Simulation summary

Q: What does r2SCAN give for D022 ZrAl3 (I4/mmm)?
A: The interband ε2 (0.5 eV) is 17, the interband ε2 (0.75 eV) is 19, the interband ε2 (1 eV) is 15, the interband ε2 (1.25 eV) is 12, the interband ε2 (1.5 eV) is 16 and the interband ε2 (2 eV) is 18.

Q: What does r2SCAN give for Zr$_{10}$IrSb$_5$ (I422, tetragonal)?
A: The interband ε2 (3 eV) is 11 and the interband ε2 (5 eV) is 11.

Q: What does r2SCAN+rVV10 give for Ba$_2$RhAs (Amm2, orthorhombic)?
A: The interband ε2 (3 eV) is 8.3 and the interband ε2 (5 eV) is 6.1.

Q: What does r2SCAN give for LaCu$_3$ (Pnma, orthorhombic)?
A: The interband ε2 (3 eV) is 12 and the interband ε2 (5 eV) is 6.5.

Task: estimate the r2SCAN result for Zr$_2$MoSi$_2$ (P4/mbm, tetragonal).
Answer: interband ε2 (3 eV) 16 and interband ε2 (5 eV) 8.7

Q: What does r2SCAN give for CaAu$_4$Ga$_2$Al (R$\bar{3}$m, rhombohedral)?
A: The interband ε2 (0.5 eV) is 79, the interband ε2 (0.75 eV) is 74, the interband ε2 (1 eV) is 51, the interband ε2 (1.25 eV) is 28, the interband ε2 (1.5 eV) is 22 and the interband ε2 (2 eV) is 23.

Task: estimate the r2SCAN result for Sc$_3$Ga$_3$Al$_2$ (Cmcm, orthorhombic).
Answer: interband ε2 (3 eV) 14 and interband ε2 (5 eV) 12

Q: What does r2SCAN give for YThAl6 (P-6m2)?
A: The interband ε2 (0.5 eV) is 55, the interband ε2 (0.75 eV) is 49, the interband ε2 (1 eV) is 51, the interband ε2 (1.25 eV) is 57, the interband ε2 (1.5 eV) is 42 and the interband ε2 (2 eV) is 39.

Task: estimate the r2SCAN result for KPt5Ge2 (Immm).
Answer: interband ε2 (0.5 eV) 31, interband ε2 (0.75 eV) 36, interband ε2 (1 eV) 28, interband ε2 (1.25 eV) 27, interband ε2 (1.5 eV) 27 and interband ε2 (2 eV) 21

Q: What does r2SCAN give for Y$_2$TaIr$_4$Ge$_3$ (P$\bar{4}$m2, tetragonal)?
A: The interband ε2 (3 eV) is 15 and the interband ε2 (5 eV) is 11.

Task: estimate the r2SCAN result for Fe$_2$MnAl (P4mm, tetragonal).
Answer: interband ε2 (3 eV) 13 and interband ε2 (5 eV) 6.8

Q: What does r2SCAN give for SrMg5Pd2 (Immm)?
A: The interband ε2 (0.5 eV) is 112, the interband ε2 (0.75 eV) is 51, the interband ε2 (1 eV) is 31, the interband ε2 (1.25 eV) is 21, the interband ε2 (1.5 eV) is 13 and the interband ε2 (2 eV) is 6.6.

Task: estimate the r2SCAN result for Ca2AuAl7 (P-4m2).
Answer: interband ε2 (0.5 eV) 28, interband ε2 (0.75 eV) 40, interband ε2 (1 eV) 36, interband ε2 (1.25 eV) 27, interband ε2 (1.5 eV) 28 and interband ε2 (2 eV) 32

Task: estimate the r2SCAN result for Zr$_3$Ru (Immm, orthorhombic).
Answer: interband ε2 (0.5 eV) 58, interband ε2 (0.75 eV) 44, interband ε2 (1 eV) 41, interband ε2 (1.25 eV) 33, interband ε2 (1.5 eV) 29 and interband ε2 (2 eV) 26

Task: estimate the r2SCAN result for ScIrPdAl (F$\bar{4}$3m, cubic).
Answer: interband ε2 (3 eV) 10 and interband ε2 (5 eV) 12

Q: What does r2SCAN give for SrTiNbIr$_2$ (I$\bar{4}$m2, tetragonal)?
A: The interband ε2 (3 eV) is 12 and the interband ε2 (5 eV) is 15.

Q: What does r2SCAN+rVV10 give for SnGeAsP (P3m1, trigonal)?
A: The interband ε2 (3 eV) is 23 and the interband ε2 (5 eV) is 10.

Task: estimate the r2SCAN result for Rh$_4$Sn$_3$As (Pm, monoclinic).
Answer: interband ε2 (3 eV) 14 and interband ε2 (5 eV) 11

Q: What does r2SCAN give for Y$_3$Ge$_2$S (Immm, orthorhombic)?
A: The interband ε2 (0.5 eV) is 34, the interband ε2 (0.75 eV) is 22, the interband ε2 (1 eV) is 14, the interband ε2 (1.25 eV) is 14, the interband ε2 (1.5 eV) is 10 and the interband ε2 (2 eV) is 8.8.

Task: estimate the r2SCAN result for VRuRh$_2$ (P4/mmm, tetragonal).
Answer: interband ε2 (0.5 eV) 65, interband ε2 (0.75 eV) 50, interband ε2 (1 eV) 71, interband ε2 (1.25 eV) 73, interband ε2 (1.5 eV) 60 and interband ε2 (2 eV) 63

Q: What does r2SCAN give for Sm$_2$MnGa$_6$ (Fm$\bar{3}$m, cubic)?
A: The interband ε2 (3 eV) is 20 and the interband ε2 (5 eV) is 9.9.

Task: estimate the r2SCAN result for TbPdZn (P$\bar{6}$2m, hexagonal).
Answer: interband ε2 (3 eV) 10 and interband ε2 (5 eV) 6.4

Task: estimate the r2SCAN result for NdCoGe$_3$ (I4mm, tetragonal).
Answer: interband ε2 (0.5 eV) 34, interband ε2 (0.75 eV) 42, interband ε2 (1 eV) 22, interband ε2 (1.25 eV) 32, interband ε2 (1.5 eV) 40 and interband ε2 (2 eV) 28

Q: What does r2SCAN give for Ni$_2$AgSi$_4$ (R$\bar{3}$m, rhombohedral)?
A: The interband ε2 (0.5 eV) is 23, the interband ε2 (0.75 eV) is 17, the interband ε2 (1 eV) is 14, the interband ε2 (1.25 eV) is 15, the interband ε2 (1.5 eV) is 14 and the interband ε2 (2 eV) is 16.